{"compound": "MnPt9Au2", "space_group": "P4/mmm", "method": "LDA", "formation energy [eV/atom]": -0.03}
{"compound": "PdSe", "space_group": "Fm-3m", "method": "vdW-DF3-opt2", "formation energy [eV/atom]": -0.21}
{"compound": "Ba3Mn2O5", "space_group": "Immm", "method": "r2SCAN", "formation energy [eV/atom]": -2.52}
{"compound": "TiW", "space_group": "P4_2/mmc", "method": "MACE-MPA-0 (machine-learned potential)", "formation energy [eV/atom]": -0.02}